Task: estimate the r2SCAN+rVV10 result for a surface O atom (bonded to Ga, and to Zn of the adsorbate; 0.1 Å above the adsorbate-free surface's top heavy atom) beside the adsorbed product of the step O-H* + ZnEt2 → O-ZnEt* + C2H6 on GaAs(110) with one OH adsorbed at each top-layer Ga site and one H at each top-layer As site (coverage 0.74 per nm²) (remark: the surface is metastable, as it has a lower form; the product may have lower forms).
Answer: bonded O–Ga distance 1.76 angstrom and O–Zn(ads) bond length 1.81 angstrom

Task: estimate the r2SCAN+rVV10 result for a surface O atom (bonded to Ga, Zn and In, and to Zr of the adsorbate; 1.9 Å below the adsorbate-free surface's top heavy atom) beside the adsorbed product of the step O-H* + O-ZrCl3* → (O)2ZrCl2* + HCl (earlier: ZrCl4 binds at O-H and loses Cl as HCl) on amorphous InGaZnO4 with 6.9 OH groups/nm² (coverage 0.86 per nm²) (remark: one small patch, and a learned potential made the glass; the surface is metastable, as it has a lower form; the product may have lower forms).
Answer: bonded O–Ga distance 1.90 angstrom, bonded O–Zn distance 1.95 angstrom, bonded O–In distance 2.29 angstrom and O–Zr(ads) bond length 2.43 angstrom